r2SCAN meta-GGA gives the point defect Pb_Ga in NaIn₂GaF₆ (space group Fm3̄m, #225) (1 in every 4 substituted) a substitutional energy of 2.63 eV. r2SCAN meta-GGA predicts that MgLaPd₂Ge₂ (space group P3̄m1, #164) has an average volume per atom of 19.5 Å³/atom. HSE06 hybrid DFT predicts that the point defect Sn_Bi in Ca₂BiAs (space group P4/mmm, #123) (1 in every 8 substituted) has a density of states within about 0.4 eV of the Fermi energy of 0.327 states/eV per atom. HSE06 hybrid DFT predicts that CaY₃ (space group P6₃/mmc, #194) has a density of states within about 0.4 eV of the Fermi energy of 1.591 states/eV per atom. DFT (PBEsol) gives the point defect Ga_Si (site 1 of 2) in Ta₂MoSi₂C₅ (space group P3m1, #156) (1 in every 8 substituted) a substitutional energy of 0.78 eV. HSE06 hybrid DFT predicts that Ni2AgIn (space group P-6m2) has a density of states within about 0.4 eV of the Fermi energy of 0.469 states/eV per atom. DFT-LDA predicts that the neutral point defect v_In (8-fold site) in Y₃In₄ (space group R3̄, #148) (28-atom host supercell, Y-rich regime) (remark: doubtful: it includes the strain energy of another functional's geometry) has a formation energy E_f of 0.81 eV. MS1 gives a neutral Te vacancy (site 1 of 3) in W3MoS5Te3 (space group P3m1) (36-atom cell) a computed gap between the highest occupied and lowest unoccupied levels of 0.000 eV. PET-OMAD-S (machine-learned potential) gives a neutral Au-on-Pd antisite in Pd3AuP8 (space group R-3) (24-atom cell, from the pure elements) a formation energy E_f of 1.21 eV. HSE06 hybrid DFT predicts that Ni substituting for Pt in Sr2PtPd3 (space group R-3m) (1 in 4) has a substitutional energy of 1.57 eV. PET-MAD-S 1.6 (machine-learned potential) gives a neutral In vacancy (next to 6 In) in CaPdIn4 (space group P21/m) (24-atom cell, from the pure elements) a formation energy E_f of 1.03 eV. r2SCAN+D3(BJ) predicts that the neutral point defect In_Mg in Mg₂HfIn (space group P4/mmm, #123) (32-site supercell) has a density of states within about 0.4 eV of the Fermi energy of 0.391 states/eV per atom. r2SCAN+D3(BJ)-ATM gives the neutral point defect Scᵢ in Sc₆C₂PSe₃ (space group P1̄, #2) (36-site supercell) a density of states within about 0.4 eV of the Fermi energy of 0.344 states/eV per atom. DFT (PBEsol) predicts that a (010) slab of SrPb₄Se₅ (space group Immm, #71) (9.2 Å thick film) has a conduction band minimum below the vacuum level of 3.48 eV. DFT (PBEsol) gives a (100) slab of SrPdMnGe₂ (space group I4̄m2, #119) (4.3 Å thick film) a magnetization M of 0.68 μB per atom. r2SCAN meta-GGA predicts that a (100) slab of Hf₃In₄ (space group P4/mbm, #127) (15.2 Å thick film) has a density of states within about 0.2 eV of the Fermi energy of 0.907 states/eV per atom. DFT-LDA predicts that a (112̄0) slab of ordered Cd₀.₇₅Zn₀.₂₅S₀.₂₅Te₀.₇₅ (space group R3m, #160) (6.6 Å thick film) (remark: doubtful: it includes the strain energy of another functional's geometry) has a surface energy σ of 0.41 J/m². HSE06@PBE predicts that NaCl-type sodium hydride has a computed bandgap energy of 4.87 eV. r2SCAN meta-GGA gives the point defect La_Sr in SrCuAs (space group I4₁md, #109) (1 in every 10 substituted) a computed width of the largest electronic gap close to EF of 0.226 eV and a computed gap between the highest occupied and lowest unoccupied levels of 0.000 eV. HSE06 hybrid DFT predicts that a neutral Zr vacancy in ZrVO4 (space group C2/m) (36-atom cell) has a computed width of the largest electronic gap close to EF of 2.280 eV, a computed gap between the highest occupied and lowest unoccupied levels of 2.280 eV, a net spin magnetization integrated over the cell of 2 μ_B and a max. atomic spin moment ms of 0.783 μ_B. r2SCAN meta-GGA predicts that the neutral point defect v_Cu (site 2 of 3) in PtCu₃ (space group C2/m, #12) (32-site supercell) has a density of states within about 0.4 eV of the Fermi energy of 0.327 states/eV per atom. optPBE-vdW gives Ge substituting for As (site 2 of 2) in CaAs2 (space group P21/m) (1 in 16) a computed gap between the highest occupied and lowest unoccupied levels of 0.000 eV. r2SCAN meta-GGA predicts that a (100) slab of Ba₃Pt₇Ga₂ (space group C2/m, #12) (13.8 Å thick film) has a mean nearest-neighbor separation of 2.724 angstrom, a film thickness t from the outermost nuclear positions of 12.63 angstrom and a smallest interatomic separation of 2.496 angstrom. r2SCAN+SOC gives the neutral point defect v_Mo in ordered NbW₁.₅Mo₀.₅C₃ (space group Pmm2, #25) (48-site supercell) a density of states within about 0.4 eV of the Fermi energy of 0.387 states/eV per atom. DFT (PBEsol) predicts that NbCu2 (space group P6/mmm) has a density of states within about 0.2 eV of the Fermi energy of 0.303 states/eV per atom, a mean carrier speed at the Fermi energy of 5.499 10⁵ m/s, a VRH shear modulus G of 90.56 GPa, a Young's modulus (Voigt–Reuss–Hill average) of 233.6 GPa, an elastic constant C11 of 331.3 GPa and an elastic constant C12 of 119.1 GPa. PET-MAD-S 1.6 (machine-learned potential) predicts that ordered BaMgAuSi₁.₅Ge₀.₅ (space group C2, #5) has an average volume per atom of 22.3 Å³/atom. r2SCAN+rVV10+SOC predicts that the point defect Ge_Si in Pt₃Si (space group Pnma, #62) (1 in every 8 substituted) has a density of states within about 0.4 eV of the Fermi energy of 0.299 states/eV per atom. v2-sregTM gives the point defect Ca_Sr (3-fold site) in Sr₅As₃ (space group P6₃/mcm, #193) (1 in every 20 substituted) a density of states within about 0.4 eV of the Fermi energy of 0.261 states/eV per atom. BEEF-vdW gives a (101̄0) slab of TiNi₃Zn₂ (space group P3̄m1, #164) (7.1 Å thick film) (remark: doubtful: it includes the strain energy of another functional's geometry) a surface energy σ of 1.87 J/m². r2SCAN+SOC predicts that W substituting for Sc in ScAg3Zn2 (space group P63/mmc) (1 in 6) has a density of states within about 0.4 eV of the Fermi energy of 0.472 states/eV per atom. SevenNet-0 (machine-learned potential) gives CaIrAl₅Ga (space group P4mm, #99) an average volume per atom of 19.3 Å³/atom. HSE06 hybrid DFT predicts that a (101̄0) slab of Y₂Ni₃Cu (space group P6₃/mmc, #194) (8.8 Å thick film) has a computed bandgap energy of 0.00 eV.